Relaxed structures from a DFT study of SiHI2 adsorbed on Si-terminated MnP-type RhSi(011) (axes b < a < c) precovered with 8.2 I per nm²

They can include metastable forms and reference structures, such as a clean host or a free molecule. Learned potentials proposed many of the starting structures, and made any amorphous part.

A slab (HI15Rh48Si49), relaxed in rev-vdW-DF2 with the first 48 atoms held:
113
Lattice="13.2151 0 0 -5.5688 11.9845 0 0 0 27.5" pbc="T T F"
Si 12.645 1.027 6
Si 5.431 1.414 6
Si 7.949 4.023 6
Si 0.735 4.41 6
Si 3.253 7.019 6
Si 9.255 7.406 6
Si -1.443 10.016 6
Si 4.559 10.403 6
Rh 10.353 0.718 6.726
Rh 1.421 2.201 6.726
Rh 5.657 3.714 6.726
Rh 9.94 5.197 6.726
Rh 0.961 6.71 6.726
Rh 5.244 8.194 6.726
Rh -3.735 9.707 6.726
Rh 0.548 11.19 6.726
Rh 3.475 0.243 6.992
Rh 7.711 1.756 6.992
Rh -1.221 3.239 6.992
Rh 3.015 4.752 6.992
Rh 7.298 6.235 6.992
Rh -1.681 7.748 6.992
Rh 2.602 9.231 6.992
Rh 6.838 10.744 6.992
Si 3.701 2.543 7.718
Si 9.702 2.93 7.718
Si -0.995 5.539 7.718
Si 5.006 5.926 7.718
Si 7.524 8.535 7.718
Si 0.31 8.922 7.718
Si 2.828 11.531 7.718
Si -4.386 11.918 7.718
Si 0.161 2.173 8.795
Si 6.162 2.559 8.795
Si 8.68 5.169 8.795
Si 1.466 5.556 8.795
Si 3.984 8.165 8.795
Si -3.23 8.552 8.795
Si -0.712 11.161 8.795
Si 5.289 11.548 8.795
Rh 6.848 0.35 9.521
Rh 11.084 1.863 9.521
Rh 2.152 3.346 9.521
Rh 6.388 4.859 9.521
Rh -2.544 6.343 9.521
Rh 1.692 7.856 9.521
Rh 5.975 9.339 9.521
Rh -3.004 10.852 9.521
Rh 4.228 1.402 9.811
Rh 8.452 2.933 9.814
Rh -0.461 4.406 9.774
Rh 3.75 5.929 9.802
Rh 8.062 7.398 9.755
Rh -0.946 8.928 9.793
Rh 3.358 10.386 9.796
Rh 7.578 11.914 9.788
Si 9.089 0.717 10.473
Si 1.95 1.063 10.52
Si 4.425 3.727 10.501
Si 10.45 4.084 10.504
Si -0.292 6.722 10.477
Si 5.805 7.053 10.48
Si 8.228 9.71 10.471
Si 1.086 10.056 10.497
Si 5.617 0.368 11.604
Si 11.658 0.737 11.55
Si 0.966 3.381 11.595
Si 9.384 6.308 11.619
Si 2.23 6.748 11.595
Si 4.739 9.337 11.585
Si -2.484 9.752 11.598
Si 6.965 3.768 11.66
Rh -1.346 3.088 12.22
Rh 2.937 4.525 12.337
Rh 7.093 6.055 12.26
Rh -1.806 7.514 12.291
Rh 2.433 9.031 12.337
Rh 6.715 10.507 12.313
Rh 3.303 0.043 12.358
Rh 7.603 1.497 12.356
Rh 0.687 1.117 12.525
Rh 4.966 2.562 12.476
Rh 0.273 5.603 12.482
Rh 4.502 7.088 12.464
Rh 8.755 8.565 12.453
Rh -0.194 10.07 12.477
Rh 4.095 11.572 12.481
Rh 9.233 4.049 12.677
Si 9.931 1.866 13.126
Si -1.963 5.248 13.248
Si 5.199 4.928 13.33
Si -4.308 10.894 13.329
Si 2.743 2.205 13.376
Si 0.38 7.905 13.358
Si 6.573 8.127 13.355
Si 1.872 11.176 13.354
I -3.206 7.849 14.629
I -0.788 1.977 14.654
I 6.383 2.118 14.691
I 1.552 4.871 14.681
I 3.368 7.924 14.681
I 5.35 10.804 14.679
I -1.29 11.031 14.691
Si 8.899 4.085 15.059
H 8.035 5.098 15.744
I 2.812 2.017 16.025
I 5.005 4.931 15.984
I -1.982 5.001 15.99
I 0.129 7.878 16.001
I 6.754 7.895 16.01
I -4.554 10.929 15.976
I 2.03 11.031 15.967
I 9.07 2.357 16.974

A slab (HI15Rh48Si49), relaxed in rev-vdW-DF2 with the first 48 atoms held:
113
Lattice="13.2151 0 0 -5.5688 11.9845 0 0 0 27.5" pbc="T T F"
Si 12.645 1.027 6
Si 5.431 1.414 6
Si 7.949 4.023 6
Si 0.735 4.41 6
Si 3.253 7.019 6
Si 9.255 7.406 6
Si -1.443 10.016 6
Si 4.559 10.403 6
Rh 10.353 0.718 6.726
Rh 1.421 2.201 6.726
Rh 5.657 3.714 6.726
Rh 9.94 5.197 6.726
Rh 0.961 6.71 6.726
Rh 5.244 8.194 6.726
Rh -3.735 9.707 6.726
Rh 0.548 11.19 6.726
Rh 3.475 0.243 6.992
Rh 7.711 1.756 6.992
Rh -1.221 3.239 6.992
Rh 3.015 4.752 6.992
Rh 7.298 6.235 6.992
Rh -1.681 7.748 6.992
Rh 2.602 9.231 6.992
Rh 6.838 10.744 6.992
Si 3.701 2.543 7.718
Si 9.702 2.93 7.718
Si -0.995 5.539 7.718
Si 5.006 5.926 7.718
Si 7.524 8.535 7.718
Si 0.31 8.922 7.718
Si 2.828 11.531 7.718
Si -4.386 11.918 7.718
Si 0.161 2.173 8.795
Si 6.162 2.559 8.795
Si 8.68 5.169 8.795
Si 1.466 5.556 8.795
Si 3.984 8.165 8.795
Si -3.23 8.552 8.795
Si -0.712 11.161 8.795
Si 5.289 11.548 8.795
Rh 6.848 0.35 9.521
Rh 11.084 1.863 9.521
Rh 2.152 3.346 9.521
Rh 6.388 4.859 9.521
Rh -2.544 6.343 9.521
Rh 1.692 7.856 9.521
Rh 5.975 9.339 9.521
Rh -3.004 10.852 9.521
Rh 8.448 2.943 9.747
Rh 4.218 1.388 9.76
Rh -0.465 4.403 9.803
Rh 3.751 5.926 9.799
Rh 8.058 7.404 9.785
Rh -0.945 8.926 9.806
Rh 3.367 10.392 9.807
Rh 7.571 11.923 9.798
Si 9.094 0.745 10.467
Si 1.955 1.082 10.488
Si 4.388 3.698 10.498
Si 10.466 4.067 10.49
Si -0.301 6.724 10.504
Si 5.773 7.067 10.493
Si 8.224 9.723 10.495
Si 1.092 10.072 10.489
Si 5.641 0.406 11.623
Si 11.626 0.76 11.598
Si 0.929 3.385 11.602
Si 6.932 3.706 11.597
Si 9.454 6.374 11.601
Si 2.236 6.771 11.606
Si 4.751 9.345 11.61
Si -2.469 9.757 11.607
Rh 7.662 1.511 12.222
Rh 7.155 6.05 12.244
Rh 3.32 0.085 12.298
Rh -1.391 3.05 12.325
Rh 2.9 4.543 12.317
Rh 2.441 9.05 12.346
Rh 6.73 10.513 12.341
Rh -1.806 7.534 12.354
Rh -0.202 10.082 12.444
Rh 0.699 1.119 12.485
Rh 4.953 2.591 12.459
Rh 9.203 4.091 12.484
Rh 0.247 5.606 12.496
Rh 4.54 7.068 12.531
Rh 8.778 8.594 12.487
Rh 4.108 11.565 12.454
Si 5.169 4.828 13.244
Si 9.748 1.913 13.323
Si -1.985 5.207 13.346
Si -4.285 10.937 13.335
Si 1.85 11.309 13.3
Si 2.75 2.214 13.42
Si 0.39 7.935 13.354
Si 6.578 8.171 13.369
I 7.812 4.842 14.622
I -1.193 11.25 14.62
I -0.478 2.033 14.674
I 1.582 4.932 14.678
I -3.143 7.985 14.699
I 3.361 8.035 14.697
I 5.389 10.953 14.687
Si 3.022 2.366 15.949
I 1.908 11.215 15.939
I 9.471 1.998 15.969
I -1.903 5.029 15.997
I 6.638 7.909 16.024
I 0.186 8.002 16.011
I -4.396 11.155 15.973
I 4.637 4.366 16.244
H 1.802 2.79 16.701
I 4.11 1.001 17.795

A slab (HI15Rh48Si49), relaxed in rev-vdW-DF2 with the first 48 atoms held:
113
Lattice="13.2151 0 0 -5.5688 11.9845 0 0 0 27.5" pbc="T T F"
Si 12.645 1.027 6
Si 5.431 1.414 6
Si 7.949 4.023 6
Si 0.735 4.41 6
Si 3.253 7.019 6
Si 9.255 7.406 6
Si -1.443 10.016 6
Si 4.559 10.403 6
Rh 10.353 0.718 6.726
Rh 1.421 2.201 6.726
Rh 5.657 3.714 6.726
Rh 9.94 5.197 6.726
Rh 0.961 6.71 6.726
Rh 5.244 8.194 6.726
Rh -3.735 9.707 6.726
Rh 0.548 11.19 6.726
Rh 3.475 0.243 6.992
Rh 7.711 1.756 6.992
Rh -1.221 3.239 6.992
Rh 3.015 4.752 6.992
Rh 7.298 6.235 6.992
Rh -1.681 7.748 6.992
Rh 2.602 9.231 6.992
Rh 6.838 10.744 6.992
Si 3.701 2.543 7.718
Si 9.702 2.93 7.718
Si -0.995 5.539 7.718
Si 5.006 5.926 7.718
Si 7.524 8.535 7.718
Si 0.31 8.922 7.718
Si 2.828 11.531 7.718
Si -4.386 11.918 7.718
Si 0.161 2.173 8.795
Si 6.162 2.559 8.795
Si 8.68 5.169 8.795
Si 1.466 5.556 8.795
Si 3.984 8.165 8.795
Si -3.23 8.552 8.795
Si -0.712 11.161 8.795
Si 5.289 11.548 8.795
Rh 6.848 0.35 9.521
Rh 11.084 1.863 9.521
Rh 2.152 3.346 9.521
Rh 6.388 4.859 9.521
Rh -2.544 6.343 9.521
Rh 1.692 7.856 9.521
Rh 5.975 9.339 9.521
Rh -3.004 10.852 9.521
Rh 4.244 1.412 9.744
Rh 8.448 2.928 9.779
Rh -0.465 4.396 9.801
Rh 3.754 5.929 9.796
Rh 8.057 7.401 9.785
Rh -0.952 8.912 9.768
Rh 3.356 10.389 9.815
Rh 7.572 11.929 9.804
Si 9.103 0.721 10.496
Si 1.98 1.074 10.47
Si 4.401 3.713 10.47
Si 10.471 4.06 10.507
Si -0.289 6.723 10.48
Si 5.778 7.071 10.495
Si 8.244 9.729 10.481
Si 1.07 10.036 10.528
Si 5.598 0.349 11.607
Si 11.62 0.763 11.608
Si 0.93 3.367 11.598
Si 6.943 3.744 11.573
Si 9.453 6.375 11.595
Si 2.255 6.756 11.6
Si 4.771 9.367 11.614
Si -2.418 9.811 11.647
Rh 3.292 0.133 12.218
Rh 7.608 1.53 12.269
Rh -1.393 3.054 12.345
Rh 2.903 4.523 12.301
Rh 7.159 6.048 12.264
Rh -1.772 7.56 12.292
Rh 6.756 10.529 12.345
Rh 8.786 8.571 12.444
Rh 2.47 9.021 12.36
Rh 0.682 1.122 12.453
Rh 4.954 2.58 12.471
Rh 9.215 4.11 12.512
Rh 0.249 5.588 12.476
Rh 4.565 7.077 12.532
Rh -0.138 10.105 12.507
Rh 4.088 11.579 12.511
Si 5.152 4.863 13.226
Si 9.778 1.921 13.339
Si 0.419 7.901 13.314
Si -4.156 10.951 13.271
Si 2.787 2.149 13.447
Si -1.965 5.218 13.354
Si 6.604 8.195 13.364
Si 1.836 11.18 13.398
I 6.18 1.651 14.619
I -3.097 7.987 14.629
I -0.423 2.021 14.682
I 1.575 4.927 14.66
I 7.861 4.927 14.665
I 3.397 7.996 14.712
I 5.48 10.933 14.694
I -3.93 11.197 15.831
I 0.126 8.046 15.935
I 9.547 1.947 15.994
Si 3.044 2.354 15.952
I -1.866 5.031 16.01
I 6.738 7.988 16.034
I 2.065 10.943 16.072
I 4.552 4.484 16.29
H 1.827 2.711 16.745
I 4.307 0.988 17.679

A slab (HI15Rh48Si49), relaxed in rev-vdW-DF2 with the first 48 atoms held:
113
Lattice="13.2151 0 0 -5.5688 11.9845 0 0 0 27.5" pbc="T T F"
Si 12.645 1.027 6
Si 5.431 1.414 6
Si 7.949 4.023 6
Si 0.735 4.41 6
Si 3.253 7.019 6
Si 9.255 7.406 6
Si -1.443 10.016 6
Si 4.559 10.403 6
Rh 10.353 0.718 6.726
Rh 1.421 2.201 6.726
Rh 5.657 3.714 6.726
Rh 9.94 5.197 6.726
Rh 0.961 6.71 6.726
Rh 5.244 8.194 6.726
Rh -3.735 9.707 6.726
Rh 0.548 11.19 6.726
Rh 3.475 0.243 6.992
Rh 7.711 1.756 6.992
Rh -1.221 3.239 6.992
Rh 3.015 4.752 6.992
Rh 7.298 6.235 6.992
Rh -1.681 7.748 6.992
Rh 2.602 9.231 6.992
Rh 6.838 10.744 6.992
Si 3.701 2.543 7.718
Si 9.702 2.93 7.718
Si -0.995 5.539 7.718
Si 5.006 5.926 7.718
Si 7.524 8.535 7.718
Si 0.31 8.922 7.718
Si 2.828 11.531 7.718
Si -4.386 11.918 7.718
Si 0.161 2.173 8.795
Si 6.162 2.559 8.795
Si 8.68 5.169 8.795
Si 1.466 5.556 8.795
Si 3.984 8.165 8.795
Si -3.23 8.552 8.795
Si -0.712 11.161 8.795
Si 5.289 11.548 8.795
Rh 6.848 0.35 9.521
Rh 11.084 1.863 9.521
Rh 2.152 3.346 9.521
Rh 6.388 4.859 9.521
Rh -2.544 6.343 9.521
Rh 1.692 7.856 9.521
Rh 5.975 9.339 9.521
Rh -3.004 10.852 9.521
Rh 4.232 1.403 9.824
Rh 8.454 2.926 9.795
Rh -0.465 4.387 9.761
Rh 3.739 5.922 9.755
Rh 8.047 7.403 9.765
Rh -0.938 8.934 9.804
Rh 3.376 10.413 9.765
Rh 7.569 11.9 9.761
Si 9.123 0.726 10.501
Si 1.94 1.054 10.537
Si 4.387 3.727 10.49
Si 10.491 4.048 10.513
Si -0.259 6.702 10.504
Si 5.747 7.089 10.478
Si 8.237 9.7 10.527
Si 1.108 10.059 10.48
Si 6.971 3.73 11.545
Si 9.45 6.447 11.546
Si 5.655 0.365 11.617
Si 11.666 0.831 11.617
Si 2.227 6.752 11.641
Si -2.447 9.804 11.619
Si 0.949 3.392 11.653
Si 4.743 9.349 11.652
Rh 7.164 6.112 12.23
Rh 2.426 9.068 12.203
Rh 7.65 1.541 12.345
Rh 2.959 4.553 12.318
Rh -1.728 7.585 12.287
Rh 6.778 10.56 12.315
Rh 3.346 0.086 12.401
Rh -1.38 3.105 12.365
Rh 0.713 1.122 12.5
Rh 4.992 2.581 12.497
Rh 9.199 4.16 12.504
Rh 0.269 5.584 12.484
Rh 4.528 7.099 12.463
Rh -0.147 10.098 12.507
Rh 4.126 11.559 12.464
Rh 8.817 8.607 12.569
Si 5.277 4.877 13.112
Si -2.063 5.36 13.157
Si 2.694 2.302 13.326
Si 0.573 7.885 13.322
Si 6.511 8.256 13.314
Si 9.875 1.979 13.36
Si -4.227 10.905 13.362
Si 1.948 11.101 13.376
I 5.74 11.457 14.62
I 6.283 1.808 14.696
I 7.689 5.013 14.668
I -2.973 7.578 14.729
I -1.313 10.92 14.734
I 3.556 5.794 14.821
I -0.48 4.153 14.865
I 2.589 2.41 15.871
I 0.6 7.573 15.882
I 6.18 8.121 15.869
I 2.306 10.805 15.899
I 9.757 2.273 15.979
I -4.449 10.9 15.984
I 5.912 4.87 18.195
I 5.779 0.811 18.448
H 3.375 2.952 18.613
Si 4.745 2.93 19.27

A slab (I13Rh48Si48), relaxed in rev-vdW-DF2 with the first 48 atoms held:
109
Lattice="13.2151 0 0 -5.5688 11.9845 0 0 0 27.5" pbc="T T F"
Si 12.645 1.027 6
Si 5.431 1.414 6
Si 7.949 4.023 6
Si 0.735 4.41 6
Si 3.253 7.019 6
Si 9.255 7.406 6
Si -1.443 10.016 6
Si 4.559 10.403 6
Rh 10.353 0.718 6.726
Rh 1.421 2.201 6.726
Rh 5.657 3.714 6.726
Rh 9.94 5.197 6.726
Rh 0.961 6.71 6.726
Rh 5.244 8.194 6.726
Rh -3.735 9.707 6.726
Rh 0.548 11.19 6.726
Rh 3.475 0.243 6.992
Rh 7.711 1.756 6.992
Rh -1.221 3.239 6.992
Rh 3.015 4.752 6.992
Rh 7.298 6.235 6.992
Rh -1.681 7.748 6.992
Rh 2.602 9.231 6.992
Rh 6.838 10.744 6.992
Si 3.701 2.543 7.718
Si 9.702 2.93 7.718
Si -0.995 5.539 7.718
Si 5.006 5.926 7.718
Si 7.524 8.535 7.718
Si 0.31 8.922 7.718
Si 2.828 11.531 7.718
Si -4.386 11.918 7.718
Si 0.161 2.173 8.795
Si 6.162 2.559 8.795
Si 8.68 5.169 8.795
Si 1.466 5.556 8.795
Si 3.984 8.165 8.795
Si -3.23 8.552 8.795
Si -0.712 11.161 8.795
Si 5.289 11.548 8.795
Rh 6.848 0.35 9.521
Rh 11.084 1.863 9.521
Rh 2.152 3.346 9.521
Rh 6.388 4.859 9.521
Rh -2.544 6.343 9.521
Rh 1.692 7.856 9.521
Rh 5.975 9.339 9.521
Rh -3.004 10.852 9.521
Rh 8.056 7.408 9.744
Rh 4.231 1.411 9.829
Rh 8.431 2.912 9.76
Rh -0.453 4.407 9.815
Rh 3.751 5.934 9.811
Rh -0.938 8.941 9.784
Rh 3.364 10.391 9.804
Rh 7.575 11.901 9.771
Si 9.101 0.726 10.458
Si 1.949 1.055 10.542
Si 4.412 3.732 10.527
Si 10.467 4.044 10.456
Si -0.275 6.733 10.479
Si 5.794 7.067 10.47
Si 8.247 9.7 10.508
Si 1.092 10.064 10.508
Si 5.644 0.4 11.627
Si 11.724 0.801 11.593
Si 6.928 3.797 11.633
Si 9.38 6.394 11.556
Si 2.234 6.773 11.615
Si 4.769 9.366 11.602
Si -2.45 9.806 11.619
Si 0.972 3.392 11.651
Rh 7.099 6.1 12.221
Rh -1.76 7.579 12.226
Rh 7.649 1.57 12.348
Rh -1.346 3.113 12.336
Rh 6.784 10.554 12.313
Rh 3.355 0.074 12.396
Rh 9.216 4.121 12.404
Rh 2.942 4.562 12.364
Rh 2.457 9.056 12.353
Rh 4.116 11.573 12.443
Rh 0.753 1.142 12.525
Rh 4.982 2.59 12.507
Rh 0.253 5.624 12.518
Rh 4.515 7.118 12.474
Rh 8.816 8.576 12.52
Rh -0.146 10.102 12.506
Si 9.912 1.915 13.059
Si -2.062 5.331 13.059
Si 5.227 4.965 13.346
Si 6.601 8.166 13.336
Si -4.241 10.892 13.343
Si 2.749 2.231 13.412
Si 0.41 7.93 13.382
Si 1.918 11.228 13.361
I 5.45 10.959 14.648
I 6.584 2.284 14.699
I 1.488 4.823 14.702
I -3.097 7.382 14.658
I 3.387 7.98 14.693
I -1.244 11.024 14.723
I 11.443 2.574 15.122
I 2.855 2.028 16.041
I 5.033 4.984 15.998
I 0.151 7.861 16.03
I 6.808 7.933 15.968
I -4.494 10.916 15.95
I 2.165 11.221 15.99
